crystal	symmetry	case	method	remark	result
LaAl2Ge2	P-3m1	r2SCAN structure	r2SCAN + Boltzmann transport with a constant relaxation time	this method missed its lab check on Hall coefficients for a constant mean free path; so anisotropic that a polycrystal's value can lie far from the mean	ordinary Hall coefficient R_0 at 295 K in a weak field parallel to a (negative for electron-like carriers) -2.33 ×10⁻¹⁰ m³/C; weak-field ordinary Hall constant at 295 K for a c-axis field (positive if hole-like) -1.67 ×10⁻¹⁰ m³/C; direction-averaged ordinary low-field Hall coefficient R_H at 295 K (negative for electrons) -2.11 ×10⁻¹⁰ m³/C
YPd2Si	Pnma	r2SCAN-optimized geometry, lattice parameters a > b > c	LAK + Boltzmann transport with a constant relaxation time	the same calculation in r2SCAN missed its lab check on Hall coefficients for a constant mean free path; so anisotropic that a polycrystal's value can lie far from the mean	ordinary Hall coefficient R_0 at 295 K in a weak field parallel to a (negative for electron-like carriers) -11.0 ×10⁻¹⁰ m³/C; 295 K ordinary Hall coeff. (low field, B along b, − for electrons, + for holes) 5.21 ×10⁻¹⁰ m³/C; weak-field ordinary Hall constant at 295 K for a c-axis field (positive if hole-like) -5.48 ×10⁻¹⁰ m³/C; direction-averaged ordinary low-field Hall coefficient R_H at 295 K (negative for electrons) -3.77 ×10⁻¹⁰ m³/C
La2RhSi3	P6/mmm	r2SCAN lattice parameters and atomic positions	HSE06 + Boltzmann transport with a constant relaxation time	the same calculation in r2SCAN missed its lab check on Hall coefficients for a constant mean free path	ordinary Hall coefficient R_0 at 295 K in a weak field parallel to a (negative for electron-like carriers) 0.434 ×10⁻¹⁰ m³/C; weak-field ordinary Hall constant at 295 K for a c-axis field (positive if hole-like) 37.4 ×10⁻¹⁰ m³/C; direction-averaged ordinary low-field Hall coefficient R_H at 295 K (negative for electrons) 12.8 ×10⁻¹⁰ m³/C
YPd2In	Fm-3m	r2SCAN lattice parameters and atomic positions	LAK + Boltzmann transport with a constant mean free path	the same calculation in r2SCAN missed its lab check; the lattice has imaginary phonons at 295 K in one or more functionals; the mean Hall coefficient's sign depends on the scattering that is assumed	ordinary Hall coefficient R_0 in the weak-field limit at 295 K (negative for electron-like carriers) 0.952 ×10⁻¹⁰ m³/C
MgGa2	P6_3/mmc	r2SCAN lattice parameters and atomic positions	r2SCAN + Boltzmann transport with a constant relaxation time	this method missed its lab check on Hall coefficients for a constant mean free path	ordinary Hall coefficient R_0 at 295 K in a weak field parallel to a (negative for electron-like carriers) -2.73 ×10⁻¹⁰ m³/C; weak-field ordinary Hall constant at 295 K for a c-axis field (positive if hole-like) -1.57 ×10⁻¹⁰ m³/C; direction-averaged ordinary low-field Hall coefficient R_H at 295 K (negative for electrons) -2.35 ×10⁻¹⁰ m³/C
Nb3AsTe3	P63/m	r2SCAN structure	HSE06 + Boltzmann transport with a constant relaxation time	the same calculation in r2SCAN missed its lab check on Hall coefficients for a constant mean free path; so anisotropic that a polycrystal's value can lie far from the mean	ordinary Hall coefficient R_0 at 295 K in a weak field parallel to a (negative for electron-like carriers) -23.6 ×10⁻¹⁰ m³/C; weak-field ordinary Hall constant at 295 K for a c-axis field (positive if hole-like) -28.6 ×10⁻¹⁰ m³/C; direction-averaged ordinary low-field Hall coefficient R_H at 295 K (negative for electrons) -25.3 ×10⁻¹⁰ m³/C
La2Te5	Cmcm	r2SCAN-optimized geometry with lattice parameters a < c < b	r2SCAN + Boltzmann transport with a constant relaxation time	this method missed its lab check on Hall coefficients for a constant mean free path; without dispersion, so weakly bound layers or chains may lie too far apart; the mean Hall coefficient's sign depends on the scattering that is assumed; may not be converged; so anisotropic that a polycrystal's value can lie far from the mean; numerically unsure, as it hardly conducts in one direction	ordinary Hall coefficient R_0 at 295 K in a weak field parallel to a (negative for electron-like carriers) 1.58 ×10⁻¹⁰ m³/C; 295 K ordinary Hall coeff. (low field, B along b, − for electrons, + for holes) 0.966 ×10⁻¹⁰ m³/C; weak-field ordinary Hall constant at 295 K for a c-axis field (positive if hole-like) -5.72 ×10⁻¹⁰ m³/C; direction-averaged ordinary low-field Hall coefficient R_H at 295 K (negative for electrons) -1.06 ×10⁻¹⁰ m³/C
CaHg3	P6_3/mmc	r2SCAN lattice parameters and atomic positions	LAK + Boltzmann transport with a constant relaxation time	the same calculation in r2SCAN missed its lab check on Hall coefficients for a constant mean free path; a component's sign depends on the scattering that is assumed	ordinary Hall coefficient R_0 at 295 K in a weak field parallel to a (negative for electron-like carriers) -1.50 ×10⁻¹⁰ m³/C; weak-field ordinary Hall constant at 295 K for a c-axis field (positive if hole-like) -0.093 ×10⁻¹⁰ m³/C; direction-averaged ordinary low-field Hall coefficient R_H at 295 K (negative for electrons) -1.03 ×10⁻¹⁰ m³/C
YCoAl2	Cmcm	r2SCAN-optimized geometry with lattice parameters a < c < b	HSE06 + Boltzmann transport with a constant relaxation time	the same calculation in r2SCAN missed its lab check on Hall coefficients for a constant mean free path	ordinary Hall coefficient R_0 at 295 K in a weak field parallel to a (negative for electron-like carriers) -2.36 ×10⁻¹⁰ m³/C; 295 K ordinary Hall coeff. (low field, B along b, − for electrons, + for holes) 3.28 ×10⁻¹⁰ m³/C; weak-field ordinary Hall constant at 295 K for a c-axis field (positive if hole-like) -0.595 ×10⁻¹⁰ m³/C; direction-averaged ordinary low-field Hall coefficient R_H at 295 K (negative for electrons) 0.110 ×10⁻¹⁰ m³/C
LuRu	Pm-3m	-	PBEsol + Boltzmann transport with electron-phonon scattering	the same calculation in r2SCAN missed its lab check on Hall coefficients for a constant mean free path	ordinary Hall coefficient R_0 in the weak-field limit at 295 K (negative for electron-like carriers) 1.15 ×10⁻¹⁰ m³/C; Hall mobility limited by electron-phonon scattering at T = 295 K 12 cm²/Vs
Ca5Pb3	P6_3/mcm	r2SCAN lattice parameters and atomic positions	r2SCAN + Boltzmann transport with a constant mean free path	this method missed its lab check; so anisotropic that a polycrystal's value can lie far from the mean	ordinary Hall coefficient R_0 at 295 K in a weak field parallel to a (negative for electron-like carriers) -1.78 ×10⁻¹⁰ m³/C; weak-field ordinary Hall constant at 295 K for a c-axis field (positive if hole-like) -32.8 ×10⁻¹⁰ m³/C; direction-averaged ordinary low-field Hall coefficient R_H at 295 K (negative for electrons) -12.1 ×10⁻¹⁰ m³/C
RhGe4	P3_121	r2SCAN lattice parameters and atomic positions	PBEsol + Boltzmann transport with a constant mean free path	the same calculation in r2SCAN missed its lab check; so anisotropic that a polycrystal's value can lie far from the mean	ordinary Hall coefficient R_0 at 295 K in a weak field parallel to a (negative for electron-like carriers) 7.01 ×10⁻¹⁰ m³/C; weak-field ordinary Hall constant at 295 K for a c-axis field (positive if hole-like) 20.7 ×10⁻¹⁰ m³/C; direction-averaged ordinary low-field Hall coefficient R_H at 295 K (negative for electrons) 11.6 ×10⁻¹⁰ m³/C
ScPtZn	Cmcm	r2SCAN-optimized geometry with lattice parameters a < c < b	HSE06 + Boltzmann transport with a constant relaxation time	the same calculation in r2SCAN missed its lab check on Hall coefficients for a constant mean free path; a component's sign depends on the scattering that is assumed	ordinary Hall coefficient R_0 at 295 K in a weak field parallel to a (negative for electron-like carriers) 0.881 ×10⁻¹⁰ m³/C; 295 K ordinary Hall coeff. (low field, B along b, − for electrons, + for holes) 0.450 ×10⁻¹⁰ m³/C; weak-field ordinary Hall constant at 295 K for a c-axis field (positive if hole-like) -0.542 ×10⁻¹⁰ m³/C; direction-averaged ordinary low-field Hall coefficient R_H at 295 K (negative for electrons) 0.263 ×10⁻¹⁰ m³/C
KNi2In9	P6/mmm	r2SCAN lattice parameters and atomic positions	PBEsol + Boltzmann transport with a constant relaxation time	the same calculation in r2SCAN missed its lab check on Hall coefficients for a constant mean free path; a component's sign depends on the scattering that is assumed	ordinary Hall coefficient R_0 at 295 K in a weak field parallel to a (negative for electron-like carriers) 4.13 ×10⁻¹⁰ m³/C; weak-field ordinary Hall constant at 295 K for a c-axis field (positive if hole-like) 8.54 ×10⁻¹⁰ m³/C; direction-averaged ordinary low-field Hall coefficient R_H at 295 K (negative for electrons) 5.60 ×10⁻¹⁰ m³/C
SrPdSi	P2_13	r2SCAN lattice parameters and atomic positions	HSE06 + Boltzmann transport with a constant relaxation time	the same calculation in r2SCAN missed its lab check on Hall coefficients for a constant mean free path	ordinary Hall coefficient R_0 in the weak-field limit at 295 K (negative for electron-like carriers) 13.3 ×10⁻¹⁰ m³/C
CoGa3	P4_2/mnm	r2SCAN lattice parameters and atomic positions	r2SCAN + Boltzmann transport with a constant relaxation time	this method missed its lab check on Hall coefficients for a constant mean free path; the mean Hall coefficient's sign depends on the scattering that is assumed	ordinary Hall coefficient R_0 at 295 K in a weak field parallel to a (negative for electron-like carriers) 0.811 ×10⁻¹⁰ m³/C; weak-field ordinary Hall constant at 295 K for a c-axis field (positive if hole-like) -12.4 ×10⁻¹⁰ m³/C; direction-averaged ordinary low-field Hall coefficient R_H at 295 K (negative for electrons) -3.60 ×10⁻¹⁰ m³/C
Zr2Ni12P7	P-6	r2SCAN structure	PBEsol + Boltzmann transport with a constant mean free path	the same calculation in r2SCAN missed its lab check; the mean Hall coefficient's sign depends on the scattering that is assumed; so anisotropic that a polycrystal's value can lie far from the mean	ordinary Hall coefficient R_0 at 295 K in a weak field parallel to a (negative for electron-like carriers) 5.08 ×10⁻¹⁰ m³/C; weak-field ordinary Hall constant at 295 K for a c-axis field (positive if hole-like) -5.96 ×10⁻¹⁰ m³/C; direction-averaged ordinary low-field Hall coefficient R_H at 295 K (negative for electrons) 1.40 ×10⁻¹⁰ m³/C
LaPtGa	Pnma	at the r2SCAN equilibrium geometry, lattice constants ordered b < a < c	r2SCAN+SOC + Boltzmann transport with a constant mean free path	the same calculation in r2SCAN missed its lab check; the mean Hall coefficient's sign depends on the scattering that is assumed	ordinary Hall coefficient R_0 at 295 K in a weak field parallel to a (negative for electron-like carriers) -2.25 ×10⁻¹⁰ m³/C; 295 K ordinary Hall coeff. (low field, B along b, − for electrons, + for holes) -0.880 ×10⁻¹⁰ m³/C; weak-field ordinary Hall constant at 295 K for a c-axis field (positive if hole-like) -0.339 ×10⁻¹⁰ m³/C; direction-averaged ordinary low-field Hall coefficient R_H at 295 K (negative for electrons) -1.16 ×10⁻¹⁰ m³/C
YZn3	Pnma	r2SCAN structure, axes b < a < c	r2SCAN + Boltzmann transport with a constant mean free path	this method missed its lab check	ordinary Hall coefficient R_0 at 295 K in a weak field parallel to a (negative for electron-like carriers) 2.19 ×10⁻¹⁰ m³/C; 295 K ordinary Hall coeff. (low field, B along b, − for electrons, + for holes) 1.89 ×10⁻¹⁰ m³/C; weak-field ordinary Hall constant at 295 K for a c-axis field (positive if hole-like) 5.82 ×10⁻¹⁰ m³/C; direction-averaged ordinary low-field Hall coefficient R_H at 295 K (negative for electrons) 3.30 ×10⁻¹⁰ m³/C
B19 Mg0.5Cd0.5	-	short axis b, intermediate axis a, long axis c	RPBE + Boltzmann transport with electron-phonon scattering	the same calculation in r2SCAN missed its lab check on Hall coefficients for a constant mean free path; may not be converged	ordinary Hall coefficient R_0 at 295 K in a weak field parallel to a (negative for electron-like carriers) 0.816 ×10⁻¹⁰ m³/C; 295 K ordinary Hall coeff. (low field, B along b, − for electrons, + for holes) 0.011 ×10⁻¹⁰ m³/C; weak-field ordinary Hall constant at 295 K for a c-axis field (positive if hole-like) 0.940 ×10⁻¹⁰ m³/C; direction-averaged ordinary low-field Hall coefficient R_H at 295 K (negative for electrons) 0.589 ×10⁻¹⁰ m³/C; lattice-scattering-limited Hall mobility at 295 K based on averages over directions 8.5 cm²/Vs
Chevrel-phase YMo6S8	-	r2SCAN lattice parameters and atomic positions	r2SCAN + Boltzmann transport with a constant mean free path	this method missed its lab check; so anisotropic that a polycrystal's value can lie far from the mean	ordinary Hall coefficient R_0 at 295 K in a weak field parallel to a (negative for electron-like carriers) 11.3 ×10⁻¹⁰ m³/C; weak-field ordinary Hall constant at 295 K for a c-axis field (positive if hole-like) 31.0 ×10⁻¹⁰ m³/C; direction-averaged ordinary low-field Hall coefficient R_H at 295 K (negative for electrons) 17.9 ×10⁻¹⁰ m³/C
V3GeN	Cmcm	r2SCAN-optimized geometry with lattice parameters a < c < b	PBEsol + Boltzmann transport with a constant mean free path	the same calculation in r2SCAN missed its lab check; a lower, magnetic state may exist; a component's sign depends on the scattering that is assumed	ordinary Hall coefficient R_0 at 295 K in a weak field parallel to a (negative for electron-like carriers) 1.07 ×10⁻¹⁰ m³/C; 295 K ordinary Hall coeff. (low field, B along b, − for electrons, + for holes) -0.964 ×10⁻¹⁰ m³/C; weak-field ordinary Hall constant at 295 K for a c-axis field (positive if hole-like) -2.56 ×10⁻¹⁰ m³/C; direction-averaged ordinary low-field Hall coefficient R_H at 295 K (negative for electrons) -0.818 ×10⁻¹⁰ m³/C
maslovite (BiPtTe)	-	r2SCAN lattice parameters and atomic positions	PBEsol + Boltzmann transport with a constant relaxation time	the same calculation in r2SCAN missed its lab check on Hall coefficients for a constant mean free path; without dispersion, so weakly bound layers or chains may lie too far apart; the mean Hall coefficient's sign depends on the scattering that is assumed	ordinary Hall coefficient R_0 in the weak-field limit at 295 K (negative for electron-like carriers) -1.97 ×10⁻¹⁰ m³/C
BaPdAs	P-6m2	r2SCAN lattice parameters and atomic positions	PBEsol + Boltzmann transport with a constant mean free path	the same calculation in r2SCAN missed its lab check; without dispersion, so weakly bound layers or chains may lie too far apart; so anisotropic that a polycrystal's value can lie far from the mean	ordinary Hall coefficient R_0 at 295 K in a weak field parallel to a (negative for electron-like carriers) 7.42 ×10⁻¹⁰ m³/C; weak-field ordinary Hall constant at 295 K for a c-axis field (positive if hole-like) 5.15 ×10⁻¹⁰ m³/C; direction-averaged ordinary low-field Hall coefficient R_H at 295 K (negative for electrons) 6.66 ×10⁻¹⁰ m³/C
Mg (elemental magnesium)	I4/mmm	r2SCAN lattice parameters and atomic positions	PBEsol + Boltzmann transport with a constant mean free path	the same calculation in r2SCAN missed its lab check; in the main functional it relaxed into a higher symmetry; the lattice has imaginary phonons at 295 K in one or more functionals	ordinary Hall coefficient R_0 at 295 K in a weak field parallel to a (negative for electron-like carriers) -0.379 ×10⁻¹⁰ m³/C; weak-field ordinary Hall constant at 295 K for a c-axis field (positive if hole-like) -0.382 ×10⁻¹⁰ m³/C; direction-averaged ordinary low-field Hall coefficient R_H at 295 K (negative for electrons) -0.380 ×10⁻¹⁰ m³/C
LaRuSi	P4/nmm	r2SCAN lattice parameters and atomic positions	r2SCAN+SOC + Boltzmann transport with a constant mean free path	the same calculation in r2SCAN missed its lab check; a component's sign depends on the scattering that is assumed	ordinary Hall coefficient R_0 at 295 K in a weak field parallel to a (negative for electron-like carriers) 0.335 ×10⁻¹⁰ m³/C; weak-field ordinary Hall constant at 295 K for a c-axis field (positive if hole-like) 2.52 ×10⁻¹⁰ m³/C; direction-averaged ordinary low-field Hall coefficient R_H at 295 K (negative for electrons) 1.06 ×10⁻¹⁰ m³/C
L12 scandium trialuminide	Pm-3m	r2SCAN lattice parameters and atomic positions	LAK + Boltzmann transport with a constant relaxation time	the same calculation in r2SCAN missed its lab check on Hall coefficients for a constant mean free path	ordinary Hall coefficient R_0 in the weak-field limit at 295 K (negative for electron-like carriers) -2.71 ×10⁻¹⁰ m³/C
tetragonal lanthanum carbide	I4/mmm	r2SCAN lattice parameters and atomic positions	r2SCAN+SOC + Boltzmann transport with a constant mean free path	the same calculation in r2SCAN missed its lab check	ordinary Hall coefficient R_0 at 295 K in a weak field parallel to a (negative for electron-like carriers) -2.68 ×10⁻¹⁰ m³/C; weak-field ordinary Hall constant at 295 K for a c-axis field (positive if hole-like) -2.80 ×10⁻¹⁰ m³/C; direction-averaged ordinary low-field Hall coefficient R_H at 295 K (negative for electrons) -2.72 ×10⁻¹⁰ m³/C
La2CCl	R-3m	-	r2SCAN + Boltzmann transport with electron-phonon scattering	this method missed its lab check on Hall coefficients for a constant mean free path; so anisotropic that a polycrystal's value can lie far from the mean	ordinary Hall coefficient R_0 at 295 K in a weak field parallel to a (negative for electron-like carriers) -5.00 ×10⁻¹⁰ m³/C; weak-field ordinary Hall constant at 295 K for a c-axis field (positive if hole-like) -4.25 ×10⁻¹⁰ m³/C; direction-averaged ordinary low-field Hall coefficient R_H at 295 K (negative for electrons) -4.75 ×10⁻¹⁰ m³/C; lattice-scattering-limited Hall mobility at 295 K based on averages over directions 10 cm²/Vs
SnP3	R-3m	r2SCAN structure	r2SCAN + Boltzmann transport with a constant mean free path	this method missed its lab check	ordinary Hall coefficient R_0 at 295 K in a weak field parallel to a (negative for electron-like carriers) -3.22 ×10⁻¹⁰ m³/C; weak-field ordinary Hall constant at 295 K for a c-axis field (positive if hole-like) -0.422 ×10⁻¹⁰ m³/C; direction-averaged ordinary low-field Hall coefficient R_H at 295 K (negative for electrons) -2.29 ×10⁻¹⁰ m³/C
Hf2GaSb3	P-4m2	r2SCAN structure	LAK + Boltzmann transport with a constant mean free path	the same calculation in r2SCAN missed its lab check; the mean Hall coefficient's sign depends on the scattering that is assumed; so anisotropic that a polycrystal's value can lie far from the mean	ordinary Hall coefficient R_0 at 295 K in a weak field parallel to a (negative for electron-like carriers) 1.64 ×10⁻¹⁰ m³/C; weak-field ordinary Hall constant at 295 K for a c-axis field (positive if hole-like) 2.21 ×10⁻¹⁰ m³/C; direction-averaged ordinary low-field Hall coefficient R_H at 295 K (negative for electrons) 1.83 ×10⁻¹⁰ m³/C
LuPdSn	P-62m	r2SCAN lattice parameters and atomic positions	HSE06 + Boltzmann transport with a constant mean free path	the same calculation in r2SCAN missed its lab check; so anisotropic that a polycrystal's value can lie far from the mean	ordinary Hall coefficient R_0 at 295 K in a weak field parallel to a (negative for electron-like carriers) 1.12 ×10⁻¹⁰ m³/C; weak-field ordinary Hall constant at 295 K for a c-axis field (positive if hole-like) 26.3 ×10⁻¹⁰ m³/C; direction-averaged ordinary low-field Hall coefficient R_H at 295 K (negative for electrons) 9.53 ×10⁻¹⁰ m³/C